Computed values

Within HSE, monoclinic Se3S in C2, no. 5 is found to have a calculated VBM–CBM gap of 1.85 eV.
In experiments on TaON (P21/c), the band gap is 2.5 eV (approximate value). Within r²SCAN, β-TaON in P21/c is found to have a calculated VBM–CBM gap of 2.34 eV.
Within HSE, orthorhombic ordered SbTe0.5Se2.5 in Cmcm, no. 63 is found to have a calculated VBM–CBM gap of 0.00 eV.
monoclinic BiAs2P7 in P2_1/c, no. 14 was studied in HSE, where its calculated VBM–CBM gap equals 2.31 eV.
Within HSE, Cs2Mg25Te26 in P-4m2 is found to have a calculated VBM–CBM gap of 2.43 eV.
hexagonal copper arsenide (CuAs) in P6_3/mmc, no. 194 was studied in r²SCAN, where its calculated VBM–CBM gap equals 0.00 eV.
orthorhombic radium cadmium arsenide (RaCd2As2) in Pnma, no. 62 was studied in HSE, where its calculated VBM–CBM gap equals 0.51 eV.
rhombohedral yttrium bismuth sulfide (Y4Bi3S) in R-3m, no. 166 was studied in r²SCAN+rVV10, where its calculated VBM–CBM gap equals 0.00 eV.
SrCa2F6 in P-3m1 was studied in HSEsol, where its calculated VBM–CBM gap equals 9.17 eV.
LiZnScO3 in Pnma was studied in r²SCAN+rVV10, where its calculated VBM–CBM gap equals 3.66 eV.
Within r²SCAN, W4As in P4/nmm is found to have a calculated VBM–CBM gap of 0.00 eV.
Within TASK, monoclinic CaTiTeO6 in P2_1/c, no. 14 is found to have a calculated VBM–CBM gap of 3.38 eV.
Within HSE, hexagonal Ca3C3Se in P-6m2, no. 187 is found to have a calculated VBM–CBM gap of 1.93 eV.
orthorhombic Ge11Si6 in Imm2, no. 44 was studied in HSE, where its calculated VBM–CBM gap equals 1.47 eV.
Nb4O9(O2) in P1 was studied in DD-r²SCANH with spin-orbit coupling, where its calculated VBM–CBM gap equals 3.92 eV.
Zn15PdSn8O32 in C2/m was studied in DD-r²SCANH with spin-orbit coupling, where its calculated VBM–CBM gap equals 2.51 eV.
Within HSE, rhombohedral lutetium indium sulfide (LuInS2) in R-3m, no. 166 is found to have a calculated VBM–CBM gap of 1.21 eV.
Measurements on AlTi4N3 (P63/mmc) find a band gap of 0 eV (a metal, no gap). Within r²SCAN, AlTi4N3 MAX phase is found to have a calculated VBM–CBM gap of 0.00 eV.
Within HSE, AgAu7(SeO3)8 in P-1 is found to have a calculated VBM–CBM gap of 1.02 eV.
cubic Ti3Ni12Al intermetallic in Im-3m, no. 229 was studied in r²SCAN, where its calculated VBM–CBM gap equals 0.00 eV.
Within r²SCAN, tetragonal tantalum nickel telluride (Ta4Ni17Te4) in P4mm, no. 99 is found to have a calculated VBM–CBM gap of 0.00 eV.
monoclinic KCuSi10O21 in P2/c, no. 13 was studied in HSE, where its calculated VBM–CBM gap equals 3.20 eV.
rhombohedral Cs7K2Ag3As2I6 in R-3m, no. 166 was studied in r²SCAN+rVV10, where its calculated VBM–CBM gap equals 1.95 eV.
Experimentally, Y4Si2O7S3 (I41/amd) has a band gap of 3.6 eV (approximate). Within HSE, tetragonal Y4Si2O7S3 in I4_1/amd, no. 141 is found to have a calculated VBM–CBM gap of 3.53 eV.